DFT results

| Formula | Space group | Case | Functional | Result |
|---|---|---|---|---|
| rhombohedral HgSbAs | R3m, #160 | Sb-121 Mossbauer data | r²SCAN+rVV10 | isomer shift against InSb (Sb) -2.82 mm/s; quadrupole coupling (Sb) 4.76 mm/s; field gradient Vzz (Sb) -10.9 ×10²¹ V/m²; field gradient's asymmetry (Sb) 0.00 |
| monoclinic AgNa₃Cl₆ | P2₁/c, #14 | - | r²SCAN+rVV10 | mean Bader basin volume (Na) 9.4 Å³; mean Bader basin volume (Ag) 15.7 Å³; mean Bader basin volume (Cl) 31.6 Å³ |
| Na5AlO4 | Pbca | - | HSE06 | calculated least direct gap 4.17 eV; calculated band gap with spin-orbit coupling 4.17 eV |
| rhombohedral CmCoH₆ | R-3m, #166 | - | r²SCAN shifted to the HSE06 gap | refractive index at long wavelengths 2.63; electronic permittivity 6.93; refractive index at 589 nm 2.84; birefringence at long wavelengths 0.076; birefringence at 589 nm 0.120; onset of direct absorption at 1 per μm 2.87 eV |